Calculated properties

[DFT (r2SCAN)] Mg2InPN4 (Pmn21): one-dimensional r.m.s. amplitude of vibration of magnesium atoms at 0 K = 0.049 angstrom, one-dimensional r.m.s. amplitude of vibration of indium atoms at 0 K = 0.034 angstrom, one-dimensional r.m.s. amplitude of vibration of phosphorus atoms at 0 K = 0.037 angstrom, one-dimensional r.m.s. amplitude of vibration of nitrogen atoms at 0 K = 0.051 angstrom
[DFT (r2SCAN)] forsterite (Mg₂SiO₄) (Pnma): one-dimensional r.m.s. amplitude of vibration of magnesium atoms at 0 K = 0.050 angstrom, one-dimensional r.m.s. amplitude of vibration of silicon atoms at 0 K = 0.040 angstrom, one-dimensional r.m.s. amplitude of vibration of oxygen atoms at 0 K = 0.052 angstrom
[DFT (r2SCAN)] BaMgB2O5 (P21/c): one-dimensional r.m.s. amplitude of vibration of barium atoms at 0 K = 0.037 angstrom, one-dimensional r.m.s. amplitude of vibration of magnesium atoms at 0 K = 0.051 angstrom, one-dimensional r.m.s. amplitude of vibration of boron atoms at 0 K = 0.054 angstrom, one-dimensional r.m.s. amplitude of vibration of oxygen atoms at 0 K = 0.060 angstrom
[r²SCAN+rVV10] MgHg3Te4 (I-42m): one-dimensional r.m.s. amplitude of vibration of magnesium atoms at 0 K = 0.065 angstrom, one-dimensional r.m.s. amplitude of vibration of mercury atoms at 0 K = 0.050 angstrom, one-dimensional r.m.s. amplitude of vibration of tellurium atoms at 0 K = 0.044 angstrom
[DFT (r2SCAN)] double perovskite Ba₂ZnWO₆: one-dimensional r.m.s. amplitude of vibration of barium atoms at 0 K = 0.035 angstrom, one-dimensional r.m.s. amplitude of vibration of zinc atoms at 0 K = 0.043 angstrom, one-dimensional r.m.s. amplitude of vibration of tungsten atoms at 0 K = 0.026 angstrom, one-dimensional r.m.s. amplitude of vibration of oxygen atoms at 0 K = 0.058 angstrom
[r²SCAN+U] AgMgNiF6 (C2/c): one-dimensional r.m.s. amplitude of vibration of silver atoms at 0 K = 0.038 angstrom, one-dimensional r.m.s. amplitude of vibration of magnesium atoms at 0 K = 0.052 angstrom, one-dimensional r.m.s. amplitude of vibration of nickel atoms at 0 K = 0.042 angstrom, one-dimensional r.m.s. amplitude of vibration of fluorine atoms at 0 K = 0.063 angstrom
[r²SCAN+rVV10] Cs2MoSe4 (Pnma): one-dimensional r.m.s. amplitude of vibration of cesium atoms at 0 K = 0.051 angstrom, one-dimensional r.m.s. amplitude of vibration of molybdenum atoms at 0 K = 0.040 angstrom, one-dimensional r.m.s. amplitude of vibration of selenium atoms at 0 K = 0.055 angstrom
[DFT (r2SCAN)] AgCuAl₂Se₄ (I4̄2m): one-dimensional r.m.s. amplitude of vibration of silver atoms at 0 K = 0.053 angstrom, one-dimensional r.m.s. amplitude of vibration of copper atoms at 0 K = 0.056 angstrom, one-dimensional r.m.s. amplitude of vibration of aluminum atoms at 0 K = 0.053 angstrom, one-dimensional r.m.s. amplitude of vibration of selenium atoms at 0 K = 0.044 angstrom
[DFT (r2SCAN)] Ho3ScO6 (R-3): one-dimensional r.m.s. amplitude of vibration of holmium atoms at 0 K = 0.029 angstrom, one-dimensional r.m.s. amplitude of vibration of scandium atoms at 0 K = 0.039 angstrom, one-dimensional r.m.s. amplitude of vibration of oxygen atoms at 0 K = 0.054 angstrom
[DFT (r2SCAN)] ErAsSe (Pnma): one-dimensional r.m.s. amplitude of vibration of erbium atoms at 0 K = 0.033 angstrom, one-dimensional r.m.s. amplitude of vibration of arsenic atoms at 0 K = 0.041 angstrom, one-dimensional r.m.s. amplitude of vibration of selenium atoms at 0 K = 0.039 angstrom
[DFT (r2SCAN)] TaW₃ (P2/m): one-dimensional r.m.s. amplitude of vibration of tantalum atoms at 0 K = 0.025 angstrom, one-dimensional r.m.s. amplitude of vibration of tungsten atoms at 0 K = 0.025 angstrom
[DFT (r2SCAN)] SrZn₂Ti₂O₇ (Imm2): one-dimensional r.m.s. amplitude of vibration of strontium atoms at 0 K = 0.040 angstrom, one-dimensional r.m.s. amplitude of vibration of zinc atoms at 0 K = 0.044 angstrom, one-dimensional r.m.s. amplitude of vibration of titanium atoms at 0 K = 0.039 angstrom, one-dimensional r.m.s. amplitude of vibration of oxygen atoms at 0 K = 0.058 angstrom
[DFT (r2SCAN)] Cs4Pa3O10 (I4/mmm): one-dimensional r.m.s. amplitude of vibration of cesium atoms at 0 K = 0.041 angstrom, one-dimensional r.m.s. amplitude of vibration of protactinium atoms at 0 K = 0.026 angstrom, one-dimensional r.m.s. amplitude of vibration of oxygen atoms at 0 K = 0.066 angstrom
[DFT (r2SCAN)] Ti₂Ni₂AlSb (I4̄2d): one-dimensional r.m.s. amplitude of vibration of titanium atoms at 0 K = 0.041 angstrom, one-dimensional r.m.s. amplitude of vibration of nickel atoms at 0 K = 0.039 angstrom, one-dimensional r.m.s. amplitude of vibration of aluminum atoms at 0 K = 0.048 angstrom, one-dimensional r.m.s. amplitude of vibration of antimony atoms at 0 K = 0.032 angstrom
[r²SCAN+rVV10] La₃AlS₆ (Cmc2₁): one-dimensional r.m.s. amplitude of vibration of lanthanum atoms at 0 K = 0.037 angstrom, one-dimensional r.m.s. amplitude of vibration of aluminum atoms at 0 K = 0.051 angstrom, one-dimensional r.m.s. amplitude of vibration of sulfur atoms at 0 K = 0.053 angstrom
[DFT (r2SCAN)] Nb3Te (Pm-3n): one-dimensional r.m.s. amplitude of vibration of niobium atoms at 0 K = 0.034 angstrom, one-dimensional r.m.s. amplitude of vibration of tellurium atoms at 0 K = 0.032 angstrom